{"formula": "tetragonal CdMoTeO6", "sg": "P-42_1m, tetragonal", "xc": "HSEsol", "formation enthalpy [eV/atom]": -1.52}